Computed values

Sn3Te4 (space group R-3m, no. 166); rev-vdW-DF2; ΔHf: -0.24 eV/atom
CaFeSbO5 (space group C2/c, no. 15); r2SCAN+U; ΔHf: -2.18 eV/atom
ordered Mg0.75Zn0.25O (space group Pm-3m, no. 221); r2SCAN+rVV10; ΔHf: -2.67 eV/atom
Cu2MgGeO4 (space group P2/m, no. 10); PBEsol; ΔHf: -1.52 eV/atom
Mn7RuO16 (space group Cmmm, no. 65); r2SCAN+U; ΔHf: -1.76 eV/atom
CdZnInOF5 (space group Pc, no. 7); r2SCAN+rVV10; ΔHf: -2.43 eV/atom
HfTaN (space group P3m1, no. 156); r2SCAN; ΔHf: -1.20 eV/atom
CaZnP2 (space group P2_1/m, no. 11); r2SCAN; ΔHf: -0.81 eV/atom
ordered W0.5Mo0.5O3 (space group P-1, no. 2); r2SCAN+U; ΔHf: -2.04 eV/atom
MnFeNi6 (space group P4/mmm, no. 123); r2SCAN; ΔHf: -0.18 eV/atom
YSc4O (space group Cmcm, no. 63); r2SCAN+rVV10; ΔHf: -0.97 eV/atom
YMn2H6 (space group F-43m); r2SCAN; ΔHf: -0.38 eV/atom
trititanium pentoxide (Ti3O5) (space group C2/m, no. 12); r2SCAN; ΔHf: -3.21 eV/atom [lab value: Ti3O5 (α): formation enthalpy = -2460 kJ/mol (298 K)]
RbKPdP2 (space group Cmc2_1, no. 36); r2SCAN+rVV10; ΔHf: -0.54 eV/atom
ZnGe(BO3)2 (space group R-3, no. 148); r2SCAN; ΔHf: -2.16 eV/atom
indium(III) antimonide-I; r2SCAN; ΔHf: -0.25 eV/atom [lab value: formation enthalpy = -30.5 kJ/mol, or -0.158 eV/atom (298.15 K)]
MgAs2Te4 (space group R-3m, no. 166); vdW-DF-cx; ΔHf: -0.23 eV/atom
Pb3Th5O4 (space group P4/mmm, no. 123); r2SCAN; ΔHf: -2.30 eV/atom
CsPt4HgAs (space group Cmmm, no. 65); r2SCAN; ΔHf: -0.26 eV/atom
platinum(IV) sulfide (PtS2) (space group Fd-3m, no. 227); r2SCAN+rVV10; ΔHf: -0.43 eV/atom [lab value: PtS2 (P-3m1): formation enthalpy = -0.3759 eV/atom]
AgSi2BP4 (space group I-42m, no. 121); HSE06+D3; ΔHf: -0.18 eV/atom
ThCr2Si2-type LaIr2Si2; r2SCAN; ΔHf: -1.12 eV/atom
Sr3MoO5 (space group P4/mmm); r2SCAN+rVV10; ΔHf: -2.83 eV/atom
VCrB2 (space group Amm2, no. 38); r2SCAN; ΔHf: -0.67 eV/atom
titanium sesquioxide (Ti2O3) (space group P-1, no. 2); r2SCAN+U; ΔHf: -3.14 eV/atom [lab value: Ti2O3 (R-3c): formation enthalpy = -1519.8 kJ/mol (298 K)]
Na3Bi4O4Cl7 (space group I4/mmm, no. 139); r2SCAN+rVV10; ΔHf: -1.70 eV/atom
Nd3GeS2 (space group Immm, no. 71); r2SCAN; ΔHf: -1.94 eV/atom
HgIn2Te4 (space group P-42c, no. 112); r2SCAN+rVV10; ΔHf: -0.38 eV/atom
BaY2ZrTe6 (space group P-31m, no. 162); r2SCAN; ΔHf: -1.57 eV/atom
zinc-blende aluminium phosphide; r2SCAN+rVV10; ΔHf: -0.73 eV/atom [lab value: formation enthalpy = -166.5 kJ/mol (single crystal, 298 K)]
TbCuGeH2 (space group P63/mmc); PBEsol; ΔHf: -0.55 eV/atom
TiSn5O3 (space group P21); r2SCAN; ΔHf: -1.29 eV/atom